Calculated properties

formula; symmetry; case; method; remark; result
amorphous In-Ga-Zn-O (In:Ga:Zn = 5:1:6); -; "Zn atom (bonded to 4 O; 2.21 Å from the defect) at an O vacancy holding two H (charge 0; as two H on metals; the missing O was bonded to 4 Zn; nearest metals Zn at 1.9 Å, Zn at 1.9 Å, Zn at 1.9 Å, Zn at 2.2 Å and Ga at 3.5 Å)"; HSE06 on r2SCAN geometries; "such values missed their lab check; a learned potential made the glass"; ⁶⁷Zn quadrupole coupling constant (C_Q) 35.5 MHz
Ge(111) surface with each topmost Ge atom bonded to one H atom; -; etch step (*Ge)GeH2F + HF(g) → *GeH + GeH2F2(g) (HF breaking the last Ge-Ge back bond), 1.25 nm² slab model; HSE06-D3(BJ)//r2SCAN+rVV10 with a CCSD(T) cluster correction; r2SCAN+rVV10 missed its lab check on barriers; "intrinsic activation barrier (referenced to the adsorbed reactants) 2.13 eV; ΔE_TS vs. isolated reactants 1.78 eV; reverse barrier height measured from the adsorbed product state 1.90 eV"
Mo3Si; Pm-3n; substitutional Fe impurity at the Mo site; RPBE on r2SCAN geometries; not checked against measurements; dissolution energy of Fe with elemental bulk Fe and Mo as reference states 0.84 eV
adsorbed I atom on the Si-terminated NbSi2(10-12) surface precovered with 6.5 Br atoms/nm²; -; lateral cell area: 1.53 nm²; rev-vdW-DF2; "this method missed its lab check on clean surfaces; the surface itself rearranges"; "adsorption energy ΔE_ads (exothermic negative) -1.96 eV; ΔE_ads relative to the clean surface (positive = weaker adsorption) 0.85 eV"